{"formula": "amorphous SiO2 with 4.1 OH per nm²", "case": "reaction (O)2AlCl* + H2O → (O)2Al(OH)* + HCl (co-reactant's ligand exchange; following O-H* + AlCl3 → O-AlCl2* + HCl and then O-H* + O-AlCl2* → (O)2AlCl* + HCl; the grafted Al is bonded to two O and one OH of the surface), 1.45 nm² cell", "xc": "RPBE//r2SCAN+rVV10", "remark": "not checked against measurements; includes a rearrangement of the surface; one patch of a glass that a learned potential made", "adsorption energy before reaction (negative if bound) [eV]": -0.52}